Calculated properties

Q: What does PET-MAD-S 1.6 (machine-learned potential) give for the (100) surface of Ag2SnS2Se [Cmc21] (18.3 Å film)?
A: The surface energy γ is 0.18 J m-2.

Q: What does DFT-PBEsol give for trigonal Ni1 Rh2 (10-10) [P-3m1] (slab thickness = 4.6 Å)?
A: The surface energy γ is 2.66 J m-2.